DFT results

When an N atom (bonded to N) of intact adsorbed N2 on clean (100)-oriented TiN surface (coverage = 0.86/nm2) is calculated with r²SCAN on r²SCAN+rVV10 geometries, the Bader charge of N (ground state) is 0.16 e, the Bader charge of N (with the core hole, counting its charge) is -0.70 e and the adsorbate's gain of Bader electrons with the core hole (which overstates the charge transfer) is 1.14.
We ran r²SCAN on r²SCAN+rVV10 geometries on a surface N atom (bonded to 2 H and Si, and to Al of the adsorbate; donating an H bond to N; level with the adsorbate-free surface's top heavy atom) beside intact adsorbed AlMe2Cl on Si3N4(0001) (β phase, NH2: 6.0 nm⁻², NH: 6.0 nm⁻²) (coverage = 0.67/nm2) and found that its Bader charge of N (ground state) is -1.74 e and its Bader charge of N (with the core hole, counting its charge) is -1.52 e.